1. an N vacancy near the interface of SiO2 on the polar faces of GaN, 1.3 Å into the GaN from interface 1, the Ga face, (0001), of GaN against SiO2, at a site bonded to 4 Ga: HSE06 (remark: one site in one model; one charge is only metastable; the defect moves or rebonds away from this site; includes a wider rearrangement of the stack; this method missed its lab check) thermodynamic charge-state transition energy (-1/-2) from the valence band top of GaN 4.34 eV, thermodynamic transition level (-1/-2), energy below the conduction band edge of GaN -1.13 eV, (-1/-2) charge transition level above the a-SiO2 VBM 5.37 eV, (-1/-2) charge transition level below the CBM of amorphous SiO2 2.10 eV, thermodynamic charge-state transition energy (-1/-3) from the valence band top of GaN 4.28 eV, thermodynamic transition level (-1/-3), energy below the conduction band edge of GaN -1.07 eV
2. an N vacancy near the interface of Al2O3 on GaN(0001), 0.9 Å into the GaN from interface 2, the N face, (000-1), of GaN against Al2O3, at a site bonded to 1 Al + 3 Ga: HSE06 (remark: one site in one model; one charge is only metastable; this method missed its lab check) thermodynamic charge-state transition energy (+1/0) from the valence band top of GaN 3.43 eV, thermodynamic transition level (+1/0), energy below the conduction band edge of GaN -0.22 eV, (+1/0) charge transition level above the a-Al2O3 VBM 4.88 eV, (+1/0) charge transition level below the CBM of amorphous Al2O3 0.56 eV, thermodynamic charge-state transition energy (0/-1) from the valence band top of GaN 3.86 eV, thermodynamic transition level (0/-1), energy below the conduction band edge of GaN -0.65 eV